Q: What does r²SCAN give for Y3Fe4Ge2Si4 (Cmmm, orthorhombic)?
A: The formation energy is -0.56 eV/atom.

Task: estimate the r²SCAN result for ScAg2Sn (Fm-3m, cubic).
Answer: formation energy -0.26 eV/atom

Q: What does G0W0 from HSE06 give for ZnFeO2 (Fdd2, orthorhombic) (start: HSE06)?
A: The band gap by G0W0 from HSE06 is 1.28 eV, the least direct gap within one spin by G0W0 from HSE06 is 1.48 eV, the splitting of the conduction edge between the spins by G0W0 from HSE06 is 0.00 eV and the splitting of the valence edge between the spins by G0W0 from HSE06 is 0.00 eV.

Task: estimate the r2SCAN+U result for CdNi3XeO8 (R-3m, rhombohedral).
Answer: density 4.90 g/cm³ and energy above competing phases 377 meV/atom